First-principles data

Within PET-OMat-S (machine-learned potential), ordered Ga0.5Al0.5As0.5Sb0.5 in Pm is found to have a VRH shear modulus G of 32.13 GPa, a Young's modulus (Voigt–Reuss–Hill average) of 80.41 GPa, a Poisson's ratio (Voigt–Reuss–Hill average) of 0.251 and a Vickers hardness (empirical model) of 4.851 GPa.
Within EAM (force field), Mg3Ag5 in C222 (remark: doubtful: it relaxed to a cell whose proportions differ from the given one's by over 8%) is found to have a VRH shear modulus G of 18.23 GPa, a Young's modulus (Voigt–Reuss–Hill average) of 50.52 GPa, an ω_max(Γ) of the simulation cell of 322.4 cm⁻¹, a Poisson's ratio (Voigt–Reuss–Hill average) of 0.386, an aggregate compressional wave velocity V_P of 3.805 km s⁻¹ and a shear sound speed (polycrystalline) of 1.642 km s⁻¹.
Within PET-OMat-S (machine-learned potential), ordered In0.5Ga0.5N in P3m1 is found to have a VRH shear modulus G of 77.00 GPa, a Young's modulus (Voigt–Reuss–Hill average) of 194.5 GPa, an elastic modulus C11 of 241.6 GPa, an elastic modulus C12 of 86.82 GPa, an elastic modulus C13 of 72.45 GPa and an elastic modulus C33 of 285.6 GPa.
Within PBE, yttrium orthoaluminate (YAlO3) in R32 is found to have a VRH shear modulus G of 73.78 GPa, a Young's modulus (Voigt–Reuss–Hill average) of 193.6 GPa, an elastic modulus C11 of 303.5 GPa, an elastic modulus C12 of 144.9 GPa, an elastic modulus C13 of 111.9 GPa and an elastic modulus C33 of 225.1 GPa.
W4GaS8 in F-43m was studied in PET-OMat-S (machine-learned potential), where its VRH shear modulus G equals 40.24 GPa, its Young's modulus (Voigt–Reuss–Hill average) equals 104.7 GPa, its elastic modulus C11 equals 136.0 GPa, its elastic modulus C12 equals 63.64 GPa and its elastic modulus C44 equals 43.22 GPa.
Within PET-MAD-S 1.6 (machine-learned potential), Rb2LiAu3 in P-3m1 is found to have a VRH shear modulus G of 9.65 GPa, a Young's modulus (Voigt–Reuss–Hill average) of 25.11 GPa, an ω_max(Γ) of the simulation cell of 334.6 cm⁻¹, a Poisson's ratio (Voigt–Reuss–Hill average) of 0.301, an aggregate compressional wave velocity V_P of 2.262 km s⁻¹ and a shear sound speed (polycrystalline) of 1.207 km s⁻¹.
ordered In0.4Al0.4Ga0.2As in C2 was studied in MACE-MPA-0 (machine-learned potential), where its VRH shear modulus G equals 26.58 GPa, its Young's modulus (Voigt–Reuss–Hill average) equals 69.88 GPa, its ω_max(Γ) of the simulation cell equals 328.5 cm⁻¹ and its enthalpy of mixing ΔH_mix from the C2 end members In2Ga3As5 and In2Al3As5 equals 0.356 meV atom⁻¹.
Within MACE-MPA-0+D3(BJ) (machine-learned potential), MgZnSnO4 in Pmc2_1 is found to have a VRH shear modulus G of 46.43 GPa, a Young's modulus (Voigt–Reuss–Hill average) of 119.6 GPa, an ω_max(Γ) of the simulation cell of 697.0 cm⁻¹, a Poisson's ratio (Voigt–Reuss–Hill average) of 0.288, an aggregate compressional wave velocity V_P of 5.329 km s⁻¹ and a shear sound speed (polycrystalline) of 2.908 km s⁻¹.
ordered Na1.5Li1.5Bi in P-6m2 was studied in MACE-MPA-0 (machine-learned potential), where its VRH shear modulus G equals 13.00 GPa, its Young's modulus (Voigt–Reuss–Hill average) equals 32.57 GPa, its elastic modulus C11 equals 46.19 GPa, its elastic modulus C12 equals 16.02 GPa, its elastic modulus C13 equals 6.42 GPa and its elastic modulus C33 equals 47.89 GPa.
Within PET-OMat-S (machine-learned potential), Fe2PtPd in Pmmm is found to have a VRH shear modulus G of 124.1 GPa, a Young's modulus (Voigt–Reuss–Hill average) of 189.3 GPa, a Poisson's ratio (Voigt–Reuss–Hill average) of -0.237, an aggregate compressional wave velocity V_P of 3.988 km s⁻¹, a shear sound speed (polycrystalline) of 3.079 km s⁻¹ and a Debye temperature derived from elastic moduli of 415.4 K.
BaSrF4 in R-3m was studied in PBE, where its VRH shear modulus G equals 26.01 GPa, its Young's modulus (Voigt–Reuss–Hill average) equals 67.98 GPa, its elastic modulus C11 equals 89.21 GPa, its elastic modulus C12 equals 42.20 GPa and its elastic modulus C13 equals 42.35 GPa.
Within SevenNet-0 (machine-learned potential), ordered Cd0.25Zn0.75Se0.75Te0.25 in Cm is found to have a VRH shear modulus G of 15.22 GPa, a Young's modulus (Voigt–Reuss–Hill average) of 41.24 GPa and a Poisson's ratio (Voigt–Reuss–Hill average) of 0.355.
ordered YSc2Al0.5Ga0.5N4 in P1 was studied in PET-MAD-S 1.6 (machine-learned potential), where its VRH shear modulus G equals 119.6 GPa, its Young's modulus (Voigt–Reuss–Hill average) equals 291.5 GPa, its ω_max(Γ) of the simulation cell equals 657.7 cm⁻¹, its enthalpy of mixing ΔH_mix from the Cm end members YSc2AlN4 and YSc2GaN4 equals 0.245 meV atom⁻¹, its Poisson's ratio (Voigt–Reuss–Hill average) equals 0.218 and its aggregate compressional wave velocity V_P equals 8.135 km s⁻¹.
Within PBE+D3(BJ), MgCd2ZnTe4 in I-4 is found to have a VRH shear modulus G of 11.57 GPa, a Young's modulus (Voigt–Reuss–Hill average) of 31.59 GPa, an elastic modulus C11 of 49.63 GPa, an elastic modulus C12 of 37.13 GPa, an elastic modulus C13 of 33.17 GPa and an elastic modulus C33 of 45.98 GPa.
Within PBEsol+D3(BJ)-ATM, ordered In0.25Ga0.75Sb0.25P0.75 in R3m is found to have a VRH shear modulus G of 39.16 GPa, a Young's modulus (Voigt–Reuss–Hill average) of 99.87 GPa, an ω_max(Γ) of the simulation cell of 340.3 cm⁻¹, an enthalpy of mixing ΔH_mix from the P-43m end members In4SbP3 and Ga4SbP3 of 16.97 meV atom⁻¹, a Poisson's ratio (Voigt–Reuss–Hill average) of 0.275 and a Vickers hardness (empirical model) of 5.912 GPa.
Bi4AsSe4Br in C2/m was studied in PET-OMat-S+D3(BJ) (machine-learned potential), where its VRH shear modulus G equals 17.19 GPa, its Young's modulus (Voigt–Reuss–Hill average) equals 44.24 GPa and its ω_max(Γ) of the simulation cell equals 179.9 cm⁻¹.
Within PET-MAD-S 1.6 (machine-learned potential), ThSc in P4/mmm is found to have a VRH shear modulus G of 24.01 GPa, a Young's modulus (Voigt–Reuss–Hill average) of 61.85 GPa, a Poisson's ratio (Voigt–Reuss–Hill average) of 0.288, an aggregate compressional wave velocity V_P of 3.169 km s⁻¹, a shear sound speed (polycrystalline) of 1.730 km s⁻¹ and a Debye temperature derived from elastic moduli of 187.7 K.
Within SevenNet-l3i5 (machine-learned potential), GeSnSiN4 in I2_12_12_1 is found to have a VRH shear modulus G of 77.53 GPa, a Young's modulus (Voigt–Reuss–Hill average) of 202.9 GPa, an ω_max(Γ) of the simulation cell of 840.4 cm⁻¹, a Poisson's ratio (Voigt–Reuss–Hill average) of 0.308, a Vickers hardness (empirical model) of 11.71 GPa and an aggregate compressional wave velocity V_P of 7.226 km s⁻¹.
Ti3Co2PtGeSi2 in Amm2 was studied in PET-OMat-S (machine-learned potential), where its VRH shear modulus G equals 82.15 GPa, its Young's modulus (Voigt–Reuss–Hill average) equals 212.5 GPa, its ω_max(Γ) of the simulation cell equals 409.0 cm⁻¹, its enthalpy of mixing ΔH_mix from the P31m end members Ti3Co3GeSi2 and Ti3Pt3GeSi2 equals -10.60 meV atom⁻¹, its Poisson's ratio (Voigt–Reuss–Hill average) equals 0.294 and its aggregate compressional wave velocity V_P equals 6.029 km s⁻¹.
Within PET-OMat-S (machine-learned potential), RuIrW2O10 in Cm is found to have a VRH shear modulus G of 86.23 GPa, a Young's modulus (Voigt–Reuss–Hill average) of 224.2 GPa, an ω_max(Γ) of the simulation cell of 931.3 cm⁻¹, an enthalpy of mixing ΔH_mix from the Amm2 end members IrWO5 and RuWO5 of -8.973 meV atom⁻¹, a Poisson's ratio (Voigt–Reuss–Hill average) of 0.300 and an aggregate compressional wave velocity V_P of 6.473 km s⁻¹.
ordered Hf0.5Ti0.5S2 in Pc was studied in PET-OMat-S (machine-learned potential), where its VRH shear modulus G equals 40.65 GPa, its Young's modulus (Voigt–Reuss–Hill average) equals 106.7 GPa, its Poisson's ratio (Voigt–Reuss–Hill average) equals 0.312, its aggregate compressional wave velocity V_P equals 5.329 km s⁻¹, its shear sound speed (polycrystalline) equals 2.786 km s⁻¹ and its Debye temperature derived from elastic moduli equals 349.4 K.
Experimentally, ZnO (hexagonal, P63mc) has a Poisson's ratio of 0.358 (polycrystal, 293 K). Experimentally, ZnO (wurtzite, P63mc) has a shear modulus of 46 GPa (single crystal, average computed from measured stiffnesses) and a Young's modulus of 124 GPa (Voigt average from measured single-crystal stiffnesses). Within r2SCAN, rock-salt ZnO in Fm-3m is found to have a VRH shear modulus G of 74.66 GPa, a Young's modulus (Voigt–Reuss–Hill average) of 198.4 GPa, an elastic modulus C11 of 261.9 GPa, an elastic modulus C12 of 158.6 GPa, an elastic modulus C44 of 95.58 GPa and a Poisson's ratio (Voigt–Reuss–Hill average) of 0.329.
CdHgSTe in P3m1 was studied in SevenNet-l3i5 (machine-learned potential), where its VRH shear modulus G equals 10.48 GPa, its Young's modulus (Voigt–Reuss–Hill average) equals 28.73 GPa, its elastic modulus C11 equals 50.86 GPa, its elastic modulus C12 equals 33.03 GPa, its elastic modulus C13 equals 26.02 GPa and its elastic modulus C33 equals 62.01 GPa.
CoNiAl2 in I4/mmm was studied in EAM (force field), where its VRH shear modulus G equals 89.70 GPa, its Young's modulus (Voigt–Reuss–Hill average) equals 226.0 GPa, its elastic modulus C11 equals 292.0 GPa, its elastic modulus C12 equals 61.18 GPa, its elastic modulus C13 equals 111.5 GPa and its elastic modulus C33 equals 257.8 GPa.